compound & symmetry & system & method & result & experiment \\
\hline
Hf₂CN & R3m & - & GGA-PBEsol & density of states within about 0.2 eV of the Fermi energy 0.324 states/eV per atom; average Fermi velocity 5.284 10⁵ m/s; direction-averaged Drude plasma frequency 4.282 eV; in-plane Drude plasma frequency 4.208 eV; unscreened plasma frequency along c 4.424 eV; ρ0λ averaged over transport directions 15.27 10⁻¹⁶ Ω m² & - \\
elemental gallium & Cmce & at a pressure of 5 GPa & GGA-PBE & density of states within about 0.2 eV of the Fermi energy 0.200 states/eV per atom & - \\
tetragonal YC2 & I4/mmm & - & GGA-PBEsol & density of states within about 0.2 eV of the Fermi energy 0.255 states/eV per atom; average Fermi velocity 9.470 10⁵ m/s; direction-averaged Drude plasma frequency 7.083 eV; in-plane Drude plasma frequency 6.616 eV; unscreened plasma frequency along c 7.934 eV; ρ0λ averaged over transport directions 10.10 10⁻¹⁶ Ω m² & - \\
HfTi₂NbN₄ & P6̄m2 & - & r²SCAN & density of states within about 0.2 eV of the Fermi energy 0.414 states/eV per atom; polycrystalline shear modulus in the Voigt-Reuss-Hill approximation 160.1 GPa; Young's modulus E in the Hill approximation 405.9 GPa; C11 560.7 GPa; C12 163.8 GPa; C13 138.8 GPa & - \\
B11 ZrAg & P4/nmm & uniaxially strained by +1.2% along [110] & r²SCAN & density of states within about 0.2 eV of the Fermi energy 0.544 states/eV per atom; average Fermi velocity 4.788 10⁵ m/s; direction-averaged Drude plasma frequency 4.431 eV; ρ0λ averaged over transport directions 13.52 10⁻¹⁶ Ω m²; ΔE vs. the undeformed cell 1.259 meV atom⁻¹; longitudinal stress in uniaxial tension (+) or compression (−) 1.618 GPa & - \\
hexagonal titanium diboride & - & - & GGA-PBE & density of states within about 0.2 eV of the Fermi energy 0.130 states/eV per atom & - \\
C15 TaV2 & Fd-3m & +3% biaxial strain in the (001) plane, other dimensions held & GGA-PBE & density of states within about 0.2 eV of the Fermi energy 1.358 states/eV per atom & - \\
hafnium metal & Fm3̄m & - & optB88-vdW & density of states within about 0.2 eV of the Fermi energy 1.471 states/eV per atom; average Fermi velocity 4.697 10⁵ m/s; polycrystalline shear modulus in the Voigt-Reuss-Hill approximation 45.85 GPa; Young's modulus E in the Hill approximation 120.3 GPa; C11 144.6 GPa; C12 87.56 GPa & Hf (hcp, P63/mmc): shear modulus = 55.8 GPa, Young's modulus = 138 GPa \\